DFT results

Task: estimate the r²SCAN result for the (11-1) surface of BaSeO3 (P21/m) (ending in O over SeO).
Answer: energy of occupied surface states above the valence band maximum 0.11 eV and direction-averaged surface stress (tensile positive) 0.6 N/m

Q: What does HSE give for substitutional Bi next to substitutional P in Ge?
A: The total spin moment for q = +2 is 0 Bohr magnetons and the total spin moment for q = 0 is 0 Bohr magnetons.